DFT results

DFT-r2SCAN run on W2Mo, slab model of the (001) surface, about 14 Å thick, with Ta for the outermost W finished: electronic DOS in a window of about ±0.2 eV centered on the Fermi energy = 0.824 states/eV per atom
DFT-PBE run on sudburyite (palladium monoantimonide) (P6_3/mmc) finished: electronic DOS in a window of about ±0.2 eV centered on the Fermi energy = 0.501 states/eV per atom
DFT-PBE run on bcc elemental iron (001) (Im-3m), 14.2 Å film finished: electronic DOS in a window of about ±0.2 eV centered on the Fermi energy = 1.147 states/eV per atom, spin polarisation near the Fermi level = 1.69 %, largest local magnetic moment (spin contribution) = 2.940 Bohr magnetons
WC+SOC run on hcp metallic silver (0001) (P6_3/mmc), 9.5 Å film finished: electronic DOS in a window of about ±0.2 eV centered on the Fermi energy = 0.308 states/eV per atom
DFT-PBEsol run on LuOs2Si2 (I4/mmm) finished: electronic DOS in a window of about ±0.2 eV centered on the Fermi energy = 0.573 states/eV per atom
DFT-r2SCAN run on CaMn2PAs (P3m1), (11-20) surface, 7.5 Å film finished: electronic DOS in a window of about ±0.2 eV centered on the Fermi energy = 0.578 states/eV per atom, spin polarisation near the Fermi level = -0.59 %, largest local magnetic moment (spin contribution) = 3.044 Bohr magnetons
WC run on tetra-auricupride (AuCu), (110) face, 4.0 Å film finished: electronic DOS in a window of about ±0.2 eV centered on the Fermi energy = 0.341 states/eV per atom
RPBE run on monoclinic CuF2 (P21/c), (001) surface, 9.4 Å film finished: electronic DOS in a window of about ±0.2 eV centered on the Fermi energy = 0.805 states/eV per atom
DFT-PBE run on copper gallium ditelluride (11-20) (R-3m), 8.1 Å film finished: electronic DOS in a window of about ±0.2 eV centered on the Fermi energy = 0.453 states/eV per atom
DFT-PBEsol run on orthorhombic nickel monogermanide (100), 7.9 Å film finished: electronic DOS in a window of about ±0.2 eV centered on the Fermi energy = 0.559 states/eV per atom
DFT-PBEsol run on CoCu5 (P2/m), (001) surface, 12.4 Å film finished: electronic DOS in a window of about ±0.2 eV centered on the Fermi energy = 0.706 states/eV per atom, spin polarisation near the Fermi level = -49.39 %, largest local magnetic moment (spin contribution) = 1.381 Bohr magnetons
DFT-r2SCAN run on B2 ScAl (110), 16.6 Å film finished: electronic DOS in a window of about ±0.2 eV centered on the Fermi energy = 0.492 states/eV per atom
vdW-DF-cx run on TiTa (010) (Cmmm), 4.6 Å film finished: electronic DOS in a window of about ±0.2 eV centered on the Fermi energy = 1.908 states/eV per atom
DFT-PBEsol run on Ti2CO (11-20) (R-3m), 6.0 Å film finished: electronic DOS in a window of about ±0.2 eV centered on the Fermi energy = 0.581 states/eV per atom
DFT-PBE run on WMoN2 (P3m1), (11-20) surface, 7.3 Å film finished: electronic DOS in a window of about ±0.2 eV centered on the Fermi energy = 0.460 states/eV per atom
revPBE run on RhNiAl2 (P4/mmm), (110) surface, 6.3 Å film finished: electronic DOS in a window of about ±0.2 eV centered on the Fermi energy = 0.495 states/eV per atom
optB88-vdW run on LaRu3SiSb (P-6m2) finished: electronic DOS in a window of about ±0.2 eV centered on the Fermi energy = 0.805 states/eV per atom
DFT-r2SCAN run on Ge3Si2C (Imm2) finished: electronic DOS in a window of about ±0.2 eV centered on the Fermi energy = 0.031 states/eV per atom
DFT (LDA) run on LiC6 (P6/mmm), (10-10) surface, 14.9 Å film finished: electronic DOS in a window of about ±0.2 eV centered on the Fermi energy = 0.248 states/eV per atom
BLYP+U run on CuO (P42/mmc) finished: electronic DOS in a window of about ±0.2 eV centered on the Fermi energy = 0.501 states/eV per atom, average electron speed at the Fermi level = 3.377 10⁵ m/s
DFT (LDA) run on nickelous oxide, slab model of the (001) surface, about 10 Å thick, with Cu for the outermost Ni finished: electronic DOS in a window of about ±0.2 eV centered on the Fermi energy = 0.736 states/eV per atom, spin polarisation near the Fermi level = -4.27 %, largest local magnetic moment (spin contribution) = 0.344 Bohr magnetons
WC run on alpha-elemental bismuth (0001), 15.5 Å film (remark: doubtful) finished: electronic DOS in a window of about ±0.2 eV centered on the Fermi energy = 0.141 states/eV per atom
PBE+D4 run on disilver monofluoride (11-20) (P-3m1), 7.2 Å film finished: electronic DOS in a window of about ±0.2 eV centered on the Fermi energy = 0.136 states/eV per atom
r2SCAN+rVV10 run on MgPb (Pmma), (100) surface, 13.3 Å film (remark: doubtful: the k-mesh, or the interpolation on it, may be too coarse) finished: electronic DOS in a window of about ±0.2 eV centered on the Fermi energy = 0.376 states/eV per atom
DFT-PBE run on Hf2Zr2AuCu (C2/m) finished: electronic DOS in a window of about ±0.2 eV centered on the Fermi energy = 0.553 states/eV per atom
DFT-PBEsol run on FeCoPt (P3m1) finished: electronic DOS in a window of about ±0.2 eV centered on the Fermi energy = 1.186 states/eV per atom, average electron speed at the Fermi level = 2.716 10⁵ m/s, spin polarisation near the Fermi level = -65.24 %, largest local magnetic moment (spin contribution) = 2.690 Bohr magnetons
MS2 run on B20 PtAl (110) (P2_13), 10.4 Å film finished: electronic DOS in a window of about ±0.2 eV centered on the Fermi energy = 0.362 states/eV per atom
DFT-PBE run on dicobalt carbide (001) (Pnnm), 5.7 Å film finished: electronic DOS in a window of about ±0.2 eV centered on the Fermi energy = 1.542 states/eV per atom
DFT-PBE run on delta-titanium(III) nitride (001), 14.7 Å film finished: electronic DOS in a window of about ±0.2 eV centered on the Fermi energy = 0.445 states/eV per atom
DFT-r2SCAN run on Pt3Ni4 (C2/m) finished: electronic DOS in a window of about ±0.2 eV centered on the Fermi energy = 0.994 states/eV per atom, spin polarisation near the Fermi level = -66.08 %, largest local magnetic moment (spin contribution) = 0.932 Bohr magnetons
DFT-PBEsol run on Nb3MoCo2 (110) (Fmm2), 6.4 Å film finished: electronic DOS in a window of about ±0.2 eV centered on the Fermi energy = 1.244 states/eV per atom
PBE+D3 run on α-tin(II) oxide finished: electronic DOS in a window of about ±0.2 eV centered on the Fermi energy = 0.036 states/eV per atom